Calculated properties

In experiments on BaTiO3 (P4mm), the electronic permittivity is 5.76 (square of refractive index), the refractive index is 2.4 (average index) and the size of the birefringence is 0.07 (single crystal). DFT (PBEsol) gives rhombohedral BTO [R3m, No. 160] an average electronic part of the relative permittivity of 5.573, a zero-frequency electronic refractive index (directional average) of 2.361 and a Δn (n_e − n_o) of -0.146.
Measurements on AlN (P63mc) find an electronic permittivity of 4.6. Measurements on AlN (wurtzite, P63mc) find a refractive index of 2.1 (at 555 nm, 300 K). DFT (PBE) gives B1 aluminum nitride an average electronic part of the relative permittivity of 5.223, a zero-frequency electronic refractive index (directional average) of 2.285 and a Δn (n_e − n_o) of 0.000.
DFT (PBE) predicts that Li₄PbSe₂I₂ [P4/mmm, No. 123] (remark: doubtful) has an average electronic part of the relative permittivity of 5.705 and a zero-frequency electronic refractive index (directional average) of 2.389.
When unstrained ZnS (cubic, F-43m) is measured, the electronic permittivity is 5.13. When unstrained ZnS (β, F-43m) is measured, the refractive index is 2.36 (single crystal, at 600 nm). DFT (PBE) gives zincblende zinc sulphide ((001) biaxial strain, ε_∥ = +2.4%, ε_⊥ = 0) an average electronic part of the relative permittivity of 5.983 and a zero-frequency electronic refractive index (directional average) of 2.446.
In experiments on TlCl (Pm-3m), the electronic permittivity is 5.1 (square of refractive index) and the refractive index is 2.193 (single crystal). DFT (PBE) gives thallium(I) chloride (TlCl) [F-43m, No. 216] an average electronic part of the relative permittivity of 2.873, a zero-frequency electronic refractive index (directional average) of 1.695 and a Δn (n_e − n_o) of 0.000.
Measurements on unstrained PbS (Fm-3m) find an electronic permittivity of 17.2 (298 K). Measurements on unstrained PbS (galena, Fm-3m) find a refractive index of 4.3 (at 589 nm). DFT (PBE) predicts that rocksalt lead(II) sulfide ([110] axis strained by +4.5%, remaining dimensions unchanged) (remark: doubtful) has an average electronic part of the relative permittivity of 14.83 and a zero-frequency electronic refractive index (directional average) of 3.851.
DFT (PBEsol) predicts that SrCaPI [Pmm2] (at 4.5 GPa) (remark: doubtful) has an average electronic part of the relative permittivity of 5.228.
DFT (PBEsol) predicts that the potassium silver telluride K₅AgTe₃ [P-62m, No. 189] (remark: doubtful) has an average electronic part of the relative permittivity of 4.467 and a zero-frequency electronic refractive index (directional average) of 2.114.
DFT (PBEsol) gives ordered KBeAs₀.₅P₀.₅ [P-6m2, No. 187] (remark: doubtful) an average electronic part of the relative permittivity of 6.755.
DFT (PBEsol) predicts that NaBiO3 [R3c] (started as R3c) (remark: doubtful) has an average electronic part of the relative permittivity of 7.218 and a zero-frequency electronic refractive index (directional average) of 2.687.
Measurements on unstrained BeO (wurtzite, P63mc) find an electronic permittivity of 2.95. DFT (PBE) predicts that wurtzite beryllium oxide (uniaxially strained by +1.5% along [0001]) has an average electronic part of the relative permittivity of 3.100.
DFT (PBE) predicts that Li3N [P6/mmm] (-3% biaxial strain in the (10-10) plane) has an average electronic part of the relative permittivity of 5.853.
DFT (r2SCAN) gives the vanadium cobalt silicide VCoSi [F-43m, No. 216] (+2% biaxial strain parallel to (001)) (remark: doubtful) an average electronic part of the relative permittivity of 25.00 and a zero-frequency electronic refractive index (directional average) of 5.000.
DFT (LDA) predicts that vacancy-ordered double perovskite cesium tellurium chloride (at 2 GPa) has an average electronic part of the relative permittivity of 3.922.
In the lab, unstrained CdS (P63mc) shows an electronic permittivity of 5.32. In the lab, unstrained CdS (wurtzite, P63mc) shows a refractive index of 2.506 (at 589 nm, 293 K). DFT (PBE) gives wurtzite CdS [P63mc] (-2.4% biaxial strain in the (0001) plane) (remark: doubtful) an average electronic part of the relative permittivity of 6.132 and a zero-frequency electronic refractive index (directional average) of 2.476.
DFT (PBEsol) predicts that the strontium lead titanium oxide Sr₂PbTiO₆ [P4/mmm, No. 123] (remark: doubtful) has an average electronic part of the relative permittivity of 5.823.
Experimentally, unstrained HgSe (F-43m) has a refractive index of 3.46 (at 589 nm). Experimentally, unstrained HgSe (zincblende, F-43m) has an electronic permittivity of 15.9. DFT (PBEsol) predicts that cinnabar-type HgSe [P3121] (+4.5% biaxial strain in the (10-10) plane) (remark: doubtful) has an average electronic part of the relative permittivity of 12.17 and a zero-frequency electronic refractive index (directional average) of 3.489.
DFT (PBE) predicts that ordered Cd₀.₅Zn₀.₅S [P3m1, No. 156] ((0001) biaxial strain, ε_∥ = +4.5%, ε_⊥ = 0) (remark: doubtful) has an average electronic part of the relative permittivity of 6.263 and a zero-frequency electronic refractive index (directional average) of 2.503.
When KCl (Fm-3m) is measured, the electronic permittivity is 2.13 (NaCl structure, square of refractive index) and the refractive index is 1.49 (at 1064 nm). DFT (PBEsol) predicts that potassium chloride (KCl) has an average electronic part of the relative permittivity of 2.385, a zero-frequency electronic refractive index (directional average) of 1.544 and a Δn (n_e − n_o) of 0.000.
DFT (PBEsol) predicts that B3AsSb2 [I-4m2] (remark: doubtful) has an average electronic part of the relative permittivity of 11.13 and a zero-frequency electronic refractive index (directional average) of 3.336.
DFT (PBE) gives ScInGaN3 [P3m1] (+1.5% uniaxial strain along [1-100]) (remark: doubtful) an average electronic part of the relative permittivity of 7.591 and a zero-frequency electronic refractive index (directional average) of 2.755.
DFT (LDA) predicts that the yttrium scandium indium nitride YScInN₃ [P3m1, No. 156] has an average electronic part of the relative permittivity of 9.419 and a zero-frequency electronic refractive index (directional average) of 3.069.
Experimentally, ZnO (wurtzite, P63mc) has an electronic permittivity of 3.72 (low temperature). DFT (PBEsol) gives B3 zinc oxide (remark: doubtful) an average electronic part of the relative permittivity of 6.200.
PBE+D3(BJ) predicts that AlBNP [P-6m2, No. 187] (+4.5% shear deformation between [1-100] and [11-20]) (remark: doubtful) has an average electronic part of the relative permittivity of 11.27.
DFT (PBE) gives SnSi4C5 [I-4m2] (+5.4% shear strain between [100] and [001]) (remark: doubtful) an average electronic part of the relative permittivity of 7.673 and a zero-frequency electronic refractive index (directional average) of 2.770.
DFT (PBE) gives YInB₂N₄ [Cm, No. 8] (remark: doubtful) an average electronic part of the relative permittivity of 6.373 and a zero-frequency electronic refractive index (directional average) of 2.524.
Measurements on HfSiO4 (phase not stated) find an electronic permittivity of 3.8. DFT (PBEsol) gives hafnium silicate (HfSiO₄) [Cmmm, No. 65] an average electronic part of the relative permittivity of 4.319 and a zero-frequency electronic refractive index (directional average) of 2.078.
DFT (PBE) predicts that Ba₂OCl₂ [Cmmm, No. 65] has an average electronic part of the relative permittivity of 3.380.
DFT (LDA) gives CsBa₂PBr₂ [P-6m2, No. 187] (remark: doubtful) an average electronic part of the relative permittivity of 5.205 and a zero-frequency electronic refractive index (directional average) of 2.281.
DFT (PBEsol) predicts that the lithium copper oxide LiCu₃O₂ [R-3m, No. 166] (remark: doubtful) has an average electronic part of the relative permittivity of 7.293 and a zero-frequency electronic refractive index (directional average) of 2.701.
Measurements on GaP (F-43m) find an electronic permittivity of 9.11 (cubic) and a refractive index of 3.2 (sphalerite). DFT (PBEsol) gives gallium phosphide (GaP) an average electronic part of the relative permittivity of 10.60, a zero-frequency electronic refractive index (directional average) of 3.256 and a Δn (n_e − n_o) of 0.000.
DFT (r2SCAN) gives OsPAs [Pmn2₁, No. 31] (at 8 GPa) (remark: doubtful) an average electronic part of the relative permittivity of 16.77 and a zero-frequency electronic refractive index (directional average) of 4.095.